Calculated properties

Q: What does HSE06 give for Au on Si's site next to interstitial Cr in diamond cubic Si in Fd-3m (in its lowest form at each charge)?
A: The relaxation volume in charge state 0 is 10.2 Å3, the slope of the defect formation energy versus biaxial strain in the (001) plane (tensile positive) for charge state 0 is -78 meV/%, the strain sensitivity of the defect formation energy under [110] uniaxial tensile stress, signed minimum over orientations (q = 0) is -72 meV/% and the highest slope of formation energy vs. tensile strain among defect orientations, uniaxial stress along [110], charge 0 is -2 meV/%.

Task: estimate the HSE06 result for interstitial Sn in cubic Sc2O3 in Ia-3 (in the lowest form on its migration path) (remark: a rival form or path lies close; not checked against measurements).
Answer: charge-state +4 relaxation volume, Fermi level pinned to the valence band edge 15.7 Å3 and relaxation volume ΔV_rel of the +4 charge state, Fermi energy at the conduction band edge 20.9 Å3